Calculated properties

## La2BaN2 (I4/mmm)
PET-MAD-S 1.6 (machine-learned potential) results
elastic constant C11: 79.49 GPa
elastic constant C12: 88.39 GPa
elastic constant C13: 18.19 GPa
elastic constant C33: 52.43 GPa
elastic constant C44: 11.79 GPa

## WMo3Mg4N8 (Imm2)
DFT (r2SCAN) results
volume: 9.7 A^3/atom